DFT results

Formula, Symmetry, Case, Functional, Work function φ [eV]
tetragonal SnTe3(100) slab, P4/nmm, film thickness 8.8 Å, HSE06, 4.56
monoclinic NiSe4V2(010) slab, C2/m, film thickness 8.3 Å, SG4, 4.77